Within rev-vdW-DF2, the reaction CH3NC* + O* → CH2NC* + OH* on Mo(111) (remark: not checked against measurements) is found to have a reaction energy (each species adsorbed separately) of 0.55 eV.

LaIrSi in P213 (r2SCAN structure) was studied in PBEsol + Boltzmann transport with a constant mean free path (remark: the same calculation in r2SCAN missed its lab check), where its ordinary weak-field Hall coefficient at 295 K (negative if electron-like) equals 8.43 ×10⁻¹⁰ m³/C.

Within HSE06, O-site Bi in free-standing BiOCl single layer (remark: the same atoms are lower as another defect; such values missed their lab check) is found to have a transition level above valence band (+1/-1) of 2.32 eV, a transition level below conduction band (+1/-1) of 1.45 eV and a transition level relative to the vacuum level (+1/-1) of -5.86 eV.

Within r2SCAN, an O atom (bonded to 2 Ga and 2 Zn; to 2 Ga and 1 Zn without the defect; 2.96 Å from the defect) at an O vacancy (charge 0; the missing O was bonded to 2 Ga and 1 Zn; nearest metals Ga at 1.4 Å, Zn at 1.8 Å, Ga at 2.1 Å, Ga at 3.3 Å and Zn at 3.3 Å) in amorphous GaZnO_x (Ga/Zn = 1/1) (remark: not checked against measurements; a learned potential made the glass; with the core hole its sign may differ) is found to have an initial-state O 1s binding-energy shift (relative to its element's mean in the defect-free film) of 0.30 eV and an initial-state O 1s binding-energy shift (relative to the same atom without the defect) of -0.25 eV.

Within r²SCAN + T-matrix and Boltzmann transport, a substitutional Er impurity at the C site in 4H-SiC in P63mc (4H phase, Er displaced from the quasi-cubic C site into an interstitial-vacancy-like geometry, +3 charge state, 1×10²⁰ defects per cm³, without phonon-electron scattering, isotropic average) (remark: this method missed its lab check on dopants that give free carriers; the defect's scattering is probably a little low) is found to have a reduction of the lattice thermal conductivity at 300 K of 78 % and an added thermal resistivity at 300 K of 8.4 m K/kW.

Within HSE06 (partly with r²SCAN force constants) + T-matrix and Boltzmann transport, a substitutional Hf impurity at the Al site in AlAs (defects of charge +1 at 1 × 10²⁰ cm⁻³, no scattering by free electrons or holes) (remark: the same calculation in r2SCAN missed its lab check on dopants that give free carriers; the defect's scattering is probably a little low) is found to have a reduction of the lattice thermal conductivity at 300 K of 72 % and an added thermal resistivity at 300 K of 26 m K/kW.

Within rev-vdW-DF2//r²SCAN+rVV10, the reaction [C6H5S]* + Mo(CO)6 → [C6H5S]Mo(CO)5* + CO at a full inhibitor layer of benzenethiol (bound by PhSH + NH2* → C6H5S* + NH3; 3.4 per nm²), less one molecule per cell, on a-Si3N4 with 4.3 NH2/nm² and 4.3 NH/nm² (1.16 nm² supercell) (remark: not checked against measurements; from a constrained structure, not a true saddle; its edge-sharing tetrahedra may be unusually reactive; one patch of a glass that a learned potential made; the slab has a lower form) is found to have a transition-state energy (relative to the separated reactants) of 1.93 eV and an activation barrier (from the adsorbed state) of 2.33 eV.

a rearranged OH-bearing amorphous SiO2 surface at an adsorbed HF coverage of 0.7 nm⁻² (1.45 nm² surface cell) was studied in r²SCAN+rVV10 (remark: a rebuilt layer, which a real surface needn't reach; one patch of a glass that a learned potential made), where its number of broken back bonds in the cell equals 2.